Computed values

According to LDA, CaMn2S3 (P-3m1) has a density of states within about 0.2 eV of the Fermi level of 0.629 states/eV per atom, a spin polarisation near the Fermi level of 36.39 % and a largest spin moment on one atom of 4.059 μB.